{"compound": "Fdd2 Sr3As4(010) on I41/amd titanium dioxide (112)", "method": "r2SCAN+rVV10", "interfacial work of separation [J/m^2]": 0.697, "minimum atom–atom distance between film and substrate [Å]": 2.30, "interface dipole Δ [eV]": -1.83}
{"compound": "Fm-3m cesium hexachlorostannate (110) on Pn-3m cuprous oxide (110)", "method": "r2SCAN+rVV10", "interfacial work of separation [J/m^2]": 0.476, "minimum atom–atom distance between film and substrate [Å]": 2.11, "interface dipole Δ [eV]": 0.870}
{"compound": "P-6m2 indium monoselenide (0001) on P6/mmm lithium nitride (10-10)", "method": "r2SCAN+rVV10", "interfacial work of separation [J/m^2]": 0.412, "minimum atom–atom distance between film and substrate [Å]": 2.54, "interface dipole Δ [eV]": 1.55}
{"compound": "P63/mmc neodymium(0001) on P63/mmc lanthanum(0001)", "method": "r2SCAN+rVV10", "interfacial work of separation [J/m^2]": 1.77, "minimum atom–atom distance between film and substrate [Å]": 3.73, "work function of the film minus that of the substrate [eV]": -0.0346}
{"compound": "Pnma nickel germanide (001) on Pnma nickel monosilicide (001), fit 3", "method": "r2SCAN+rVV10", "interfacial work of separation [J/m^2]": 4.20, "minimum atom–atom distance between film and substrate [Å]": 2.26, "work function of the film minus that of the substrate [eV]": 0.112}
{"compound": "P63/mmc Pt2B(0001) on P-3m1 Sm2O2Se(01-11)", "method": "r2SCAN+rVV10", "remark": "this method failed a lab check: work of separation", "interfacial work of separation [J/m^2]": 1.63}
{"compound": "P6/mmm yttrium disilicide (10-10) on Fm-3m platinum(100), fit 2", "method": "r2SCAN+rVV10", "interfacial work of separation [J/m^2]": 5.92, "minimum atom–atom distance between film and substrate [Å]": 2.35, "work function of the film minus that of the substrate [eV]": -1.31}
{"compound": "P4bm Ba2TiSi2O8(100) on Fm-3m CaF2(111)", "method": "r2SCAN+rVV10", "interfacial work of separation [J/m^2]": 0.535, "minimum atom–atom distance between film and substrate [Å]": 2.24, "interface dipole Δ [eV]": -0.114}
{"compound": "Pnma molybdenum trioxide (100) on F-43m boron phosphide (110)", "method": "r2SCAN+rVV10", "interfacial work of separation [J/m^2]": 1.01, "minimum atom–atom distance between film and substrate [Å]": 1.38, "interface dipole Δ [eV]": 1.06}
{"compound": "R-3m RbNdO2(0001) on I-42d copper aluminum ditelluride (103), fit 3", "method": "r2SCAN+rVV10", "interfacial work of separation [J/m^2]": 0.350, "minimum atom–atom distance between film and substrate [Å]": 3.54, "interface dipole Δ [eV]": -3.14}
{"compound": "R-3m sodium yttrium sulfide (0001) on F-43m gallium arsenide (111)A, fit 3", "method": "r2SCAN+rVV10", "interfacial work of separation [J/m^2]": 0.693, "minimum atom–atom distance between film and substrate [Å]": 2.68, "interface dipole Δ [eV]": -2.71}
{"compound": "F-43m cadmium selenide (110) on I-43d thorium(IV) phosphide (110)", "method": "r2SCAN+rVV10", "interfacial work of separation [J/m^2]": 1.28, "minimum atom–atom distance between film and substrate [Å]": 2.40, "interface dipole Δ [eV]": 0.182}
{"compound": "Im-3 iridium triarsenide (110) on Pn-3m cuprous oxide (110)", "method": "r2SCAN+rVV10", "interfacial work of separation [J/m^2]": 1.71, "minimum atom–atom distance between film and substrate [Å]": 2.21, "interface dipole Δ [eV]": -0.130}
{"compound": "Pnma Sb2S3(101) on P4mm PbTiO3(100)", "method": "r2SCAN+rVV10", "interfacial work of separation [J/m^2]": 0.590, "minimum atom–atom distance between film and substrate [Å]": 2.16, "interface dipole Δ [eV]": 1.07}
{"compound": "P63/mmc Mo2GaC(0001) on P63/mmc ruthenium(0001)", "method": "r2SCAN+rVV10", "interfacial work of separation [J/m^2]": 5.69, "minimum atom–atom distance between film and substrate [Å]": 2.48, "work function of the film minus that of the substrate [eV]": -0.434}
{"compound": "R-3m KErTe2(10-14) on I-42d copper indium sulfide (101)", "method": "r2SCAN+rVV10", "interfacial work of separation [J/m^2]": 0.639, "minimum atom–atom distance between film and substrate [Å]": 2.61, "interface dipole Δ [eV]": -1.23}
{"compound": "P42/mnm TiO2(100) on C2/m Ga2O3(100)", "method": "r2SCAN+rVV10", "interfacial work of separation [J/m^2]": 0.714, "minimum atom–atom distance between film and substrate [Å]": 1.92, "interface dipole Δ [eV]": 0.551}
{"compound": "Fm-3m lead sulfide (100) on F-43m indium arsenide (110), fit 2", "method": "r2SCAN+rVV10", "interfacial work of separation [J/m^2]": 0.581, "minimum atom–atom distance between film and substrate [Å]": 2.61, "interface dipole Δ [eV]": -0.890}
{"compound": "I-42m Zr3GeO8(001) on Fm-3m ScN(100)", "method": "r2SCAN+rVV10", "interfacial work of separation [J/m^2]": 1.56, "minimum atom–atom distance between film and substrate [Å]": 2.03, "interface dipole Δ [eV]": 1.62}
{"compound": "Ibam SiSe2(010) on I-42d CuInSe2(110)", "method": "r2SCAN+rVV10", "interfacial work of separation [J/m^2]": 0.153, "minimum atom–atom distance between film and substrate [Å]": 3.37, "interface dipole Δ [eV]": -0.214}
{"compound": "nickel(111) on SrO-terminated strontium titanate (001) (cubic perovskite type)", "method": "r2SCAN+rVV10", "remark": "this method failed a lab check: a work of adhesion's change between two substrates", "interfacial work of separation [J/m^2]": 1.03, "W_adh (upper limit 2 × metal surface energy) [J/m^2]": 1.03, "Young's contact angle [degrees]": 126}
{"compound": "Fm-3m magnesium sulfide (100) on F-43m zinc telluride (110)", "method": "r2SCAN+rVV10", "interfacial work of separation [J/m^2]": 0.230, "minimum atom–atom distance between film and substrate [Å]": 3.35, "interface dipole Δ [eV]": 0.126}
{"compound": "Cmce BaB2Se6(001) on F-43m indium phosphide (100)", "method": "r2SCAN+rVV10", "interfacial work of separation [J/m^2]": 0.275, "minimum atom–atom distance between film and substrate [Å]": 2.83, "interface dipole Δ [eV]": -0.352}
{"compound": "P63/mmc beryllium(0001) on P-4m2 Si3Ge(112) [diamond structure (110)]", "method": "r2SCAN+rVV10", "remark": "this method failed a lab check: work of separation", "interfacial work of separation [J/m^2]": 2.16}
{"compound": "Fm-3m zirconium dodecaboride (110) on Fm-3m hafnium oxide (110)", "method": "r2SCAN+rVV10", "remark": "this method failed a lab check: work of separation", "interfacial work of separation [J/m^2]": 2.59}
{"compound": "C2/c LiTa3O8(110) on P-4m2 InGaAs2(100) [zincblende (110)], fit 2", "method": "r2SCAN+rVV10", "interfacial work of separation [J/m^2]": 0.588, "minimum atom–atom distance between film and substrate [Å]": 1.94, "interface dipole Δ [eV]": 1.31}
{"compound": "Imm2 copper germanium telluride (010) on P31c germanium nitride (10-10)", "method": "r2SCAN+rVV10", "remark": "this method failed a lab check: work of separation", "interfacial work of separation [J/m^2]": 1.41}
{"compound": "Cr(110) on Ta-ended Ta2AlC(0001) (211 MAX structure)", "method": "r2SCAN+rVV10", "interfacial work of separation [J/m^2]": 4.64, "W_adh (upper limit 2 × metal surface energy) [J/m^2]": 4.64, "interface distance d_int [Å]": 2.39}
{"compound": "palladium(111) on beryllium oxide (11−20) (wurtzite type)", "method": "r2SCAN+rVV10", "remark": "this method failed a lab check: a work of adhesion's change between two substrates", "interfacial work of separation [J/m^2]": 0.940, "W_adh (upper limit 2 × metal surface energy) [J/m^2]": 0.945, "Young's contact angle [degrees]": 120}
{"compound": "Fm-3m potassium chloride (100) on Pm-3m barium zirconate (110), fit 2", "method": "r2SCAN+rVV10", "interfacial work of separation [J/m^2]": 0.453, "minimum atom–atom distance between film and substrate [Å]": 2.54, "interface dipole Δ [eV]": -0.939}
{"compound": "Fm-3m zirconium dodecaboride (110) on Pnma gadolinium orthogallate (100)", "method": "r2SCAN+rVV10", "remark": "this method failed a lab check: work of separation", "interfacial work of separation [J/m^2]": 2.49}
{"compound": "Fm-3m platinum(100) on Pnma yttrium scandate (001), fit 4", "method": "r2SCAN+rVV10", "remark": "this method failed a lab check: work of separation", "interfacial work of separation [J/m^2]": 2.00}